Calculated properties

## Ga3MgRh4 (Pmmm, No. 47)
r2SCAN meta-GGA results
mean Bader atomic volume of magnesium: 4.9 Å³
mean Bader atomic volume of rhodium: 17.8 Å³
mean Bader atomic volume of gallium: 11.1 Å³

## AsGa3S3 (Cm, No. 8)
r2SCAN meta-GGA results
mean Bader atomic volume of gallium: 13.8 Å³
mean Bader atomic volume of arsenic: 27.9 Å³
mean Bader atomic volume of sulfur: 29.5 Å³

## Ga3La3Pd8 (C2/m, No. 12)
r2SCAN meta-GGA results
mean Bader atomic volume of lanthanum: 20.7 Å³
mean Bader atomic volume of palladium: 20.2 Å³
mean Bader atomic volume of gallium: 15.1 Å³

## La3Ni2Pd2Si4 (Immm)
r2SCAN meta-GGA results
mean Bader atomic volume of lanthanum: 21.5 Å³
mean Bader atomic volume of nickel: 18.2 Å³
mean Bader atomic volume of palladium: 19.0 Å³
mean Bader atomic volume of silicon: 18.9 Å³

## MgZr2In2 (P4/mbm)
r2SCAN meta-GGA results
mean Bader atomic volume of magnesium: 8.2 Å³
mean Bader atomic volume of zirconium: 19.7 Å³
mean Bader atomic volume of indium: 33.1 Å³

## B2CCo2Y (I4/mmm, No. 139)
r2SCAN meta-GGA results
mean Bader atomic volume of yttrium: 13.0 Å³
mean Bader atomic volume of cobalt: 11.8 Å³
mean Bader atomic volume of boron: 6.9 Å³
mean Bader atomic volume of carbon: 14.0 Å³

## Au3Ca2InZn4 (P-4m2, No. 115)
r2SCAN meta-GGA results
mean Bader atomic volume of calcium: 14.6 Å³
mean Bader atomic volume of gold: 28.3 Å³
mean Bader atomic volume of zinc: 16.8 Å³
mean Bader atomic volume of indium: 22.4 Å³

## PtRh4Zn5 (P4/mmm, No. 123)
r2SCAN meta-GGA results
mean Bader atomic volume of rhodium: 16.1 Å³
mean Bader atomic volume of platinum: 18.2 Å³
mean Bader atomic volume of zinc: 10.3 Å³